First-principles data

amorphous In-Ga oxide (In:Ga = 1:5), Ga atom (bonded to 5 O; to 6 O without the defect; 2.47 Å from the defect) at interstitial H (charge -1; as a hydroxyl; nearest metals Ga at 2.5 Å, In at 2.5 Å, Ga at 2.5 Å, Ga at 2.8 Å and In at 2.9 Å) by DFT (r2SCAN) (remark: such values missed their lab check; a learned potential made the glass; metals trap two of the electrons, and in HSE06 such forms are almost never as stable as charge +1; the sign means little, as η is near 1) → ⁷¹Ga quadrupolar coupling constant C_Q -25.9 MHz, quadrupolar asymmetry parameter η_Q 0.90
bare Cu(111) surface, inhibitor layer of methanesulfonic acid (bound by MeSO3H → CH3SO3* + ½ H2), 1.48 nm² cell, 0.7 molecules per nm² by r²SCAN+rVV10 → mean O-Cu bond length to the surface 2.09 Å, average Bader partial charge of the largest surface-bound fragment of a molecule -0.71 e, change in the cell's dipole moment from the uninhibited surface (positive if its positive end points outward) 0.56 e Å
quartz (silica) [P3221, no. 154], substitutional Ir impurity at the Si site, net spin 3 μB at charge 0 and 2 μB at charge -1, in a metastable form at charge -1 by hybrid DFT (HSE06) (remark: from an extrapolated curve; such barriers missed their lab check, and real ones can be far lower) → classical electron-capture energy barrier from the crossing of the configuration-coordinate curves, initial charge 0 1.88 eV
gas-phase fragmentation of the GaF2Cl⁻ anion to GaFCl⁻ and atomic fluorine by ωB97M-V//ωB97X-D3(BJ) (remark: not checked against measurements) → D(0 K) 3.94 eV